First-principles data

When GdMg3Mo6NO15 in P3m1, #156 is calculated with r2SCAN+U, the compression modulus is 149 GPa.